Computed values

| compound | case | method | remark | dopant or impurity segregation energy, bulk Rh substitutional site as zero (negative if trapped) [eV] |
|---|---|---|---|---|
| Co at the Σ5 (210)[001] symmetric tilt grain boundary in fcc Rh | substituting for Rh 1.1 Å from the boundary plane, one solute atom per 0.81 nm² | r2SCAN meta-GGA | this method missed its lab check | -0.26 |